Task: estimate the r²SCAN+rVV10 result for an α-In₂Se₃-type monolayer of AlInSe₂Te with Se-Al-Te-In-Se stacking from the bottom (AbCaB form (two octahedral metals, centred middle anion) strained to the polar lattice, vs. polar form with the bottom metal fourfold) (remark: not checked against measurements).
Answer: energy relative to the polar form 72.37 meV per 5-atom cell

Q: What does PBEsol give for the band of the bend of SiH bonded to three Si (2 modes per cell) at the reacting site before the step N-H* + Hf(NEtMe)4 → N-Hf(NEtMe)3* + HNEtMe on Si(100)-(2×1), with one NH2 and one H on each dimer, and every NH2 on the same side of the row (1.2 nm² cell)?
A: The harmonic wavenumber (intensity-weighted mean) is 582 cm-1.

Task: estimate the r²SCAN result for F on O's site in amorphous In-Ga-Zn oxide (In:Ga:Zn = 1:3:6) (at an O site originally bonded to Ga at 1.93 Å, Zn at 1.96 Å, Zn at 1.99 Å, Zn at 2.05 Å) (remark: a learned potential made the glass; not checked against measurements; one site in one model; includes a lasting rearrangement of the glass).
Answer: Fermi level, counted upwards from the conduction band minimum, at which the ion takes two electrons and parts into a neutral O vacancy and a distant ion (charge +1) 0.86 eV

Task: estimate the rev-vdW-DF2 result for the reaction chd* → cyclo[CH2CHCHCHCHCH]* + H* on Ru(0001) precovered with 1.9 chd per nm² (1.59 nm² cell, chd: 1,3-cyclohexadiene) (remark: this method missed its lab check on clean surfaces' barriers).
Answer: activation barrier from the adsorbed reactant 0.08 eV

Task: estimate the PBEsol (partly with r²SCAN force constants) + T-matrix and Boltzmann transport result for Cᵢ in zinc blende BN (q = -1, 1 unpaired spin, defect density 1e20 cm⁻³, without phonon-carrier scattering) (remark: the same calculation in r2SCAN missed its lab check on dopants that give free carriers; the defect's scattering is probably a little low; leaves out scattering by the defect's spin or reorientation; from a small supercell, whose images affect the defect strongly).
Answer: lattice thermal conductivity at 300 K (with only the defect's force-constant change, as if it had no mass) 395 W/(m K)

Q: What does ωB97X-D3(BJ) give for the reactant complex of the gas-phase abstraction Ru(Me-amd)2(CO)2 + CH3 → Ru(CH3NC(CH3)NCH2)(Me-amd)(CO)2 + CH4 (doublet; Me-amd: N,N'-dimethylacetamidinate)?
A: The entropy at 298 K and 1 bar relative to the separated reactants is -97.4 J/(mol K), the total Hirshfeld charge on the first reactant's atoms is 0.00 e and the net spin population on the first reactant's atoms is 0.03.

Task: estimate the RPBE//rev-vdW-DF2 result for the reaction CH3CH2I* → C2H5* + I* on Mo(110) precovered with 10.7 O per nm² (1.12 nm² cell) (remark: the layer has a lower arrangement that the search missed; the barrier may be too high, as the path starts above the reactants' lowest state; the layer rearranges into a higher form than its reference, and a lower one may exist).
Answer: activation barrier from the adsorbed reactant 1.23 eV, reverse activation barrier from the separately adsorbed products 2.13 eV and energy of the transition state less that on the clean surface, both relative to the gas 1.21 eV

In experiments on GaAs (F-43m), the defect level above the valence band is 0.397 eV (for Au, acceptor, substitutional, DLTS).
Task: estimate the DD-r²SCAN result for Au on Ga's site in zinc-blende GaAs in F-43m (in its lowest form at each charge) (remark: the spin is unsure).
Answer: transition level above valence band (0/-1) 0.42 eV, pressure coefficient of the transition level's height above the valence band (0/-1) 1 meV/GPa and pressure coefficient of the transition level's depth below the conduction band (0/-1) 113 meV/GPa

Task: estimate the r²SCAN + transition-state theory with a kT/h prefactor result for an As dangling bond backed by two Ga and one As, near the Al2O3/As-terminated GaAs(001) interface (1.6 Å into the GaAs from interface 2, the lower As-terminated (001) face of GaAs against Al2O3, total charge +1, reaction: As-H + H on an anion → bare As + H2) (remark: one path at one site in one model; the bonds that change differ from those named; an end point may not be fully relaxed; more than one step, with one saddle converged; not checked against measurements).
Answer: log10 of the zero-point-corrected forward rate per second (at 125 °C) 5.7 and log10 of the zero-point-corrected forward rate per second (at 400 °C) 8.9

Task: estimate the PBE0-D3(BJ)//ωB97X-D3(BJ) result for an intermediate of the gas-phase ligand exchange V(N(CH3)2)4 + AlH3 → VH(N(CH3)2)3 + AlH2(N(CH3)2) (doublet, with both the old and the new bonds) (remark: not checked against measurements).
Answer: enthalpy at 298 K relative to the separated reactants -142.0 kJ/mol

Task: estimate the r²SCAN-D4/SMD//B3LYP-D4 result for the cleavage of the Si–N bond of the silicon nitride cluster model Si(NH₂)₂(OH)-NHSiH₃ by H₃PO₄ in aqueous solution (with 2 extra explicit water molecules and 1 M etchant, via an associative route) (remark: this method missed its lab check).
Answer: Gibbs energy of the reactant complex relative to the separated reactants (25 °C) -31.4 kJ/mol, Gibbs energy of the first transition state relative to the separated reactants (Si-O forms and H transfer, 25 °C) -0.7 kJ/mol, Gibbs energy of the first intermediate relative to the separated reactants (adduct, 25 °C) -71.0 kJ/mol, Gibbs energy of the second transition state relative to the separated reactants (Si-O forms, 25 °C) -29.9 kJ/mol, Gibbs energy of the second intermediate relative to the separated reactants (adduct, 25 °C) -45.1 kJ/mol and Gibbs energy of the third transition state relative to the separated reactants (2 H transfers, 25 °C) -35.2 kJ/mol

Q: What does r²SCAN-D4//ωB97X-D3(BJ) give for the gas-phase insertion MoH2(EtCp)2 + SiH2 → MoH(EtCp)2(SiH3) (remark: the same calculation in ωB97M-V missed its lab check on activation energies)?
A: The transition-state enthalpy at 298 K (relative to the separated reactants, singlet path, step 1 of 2) is -120.0 kJ/mol.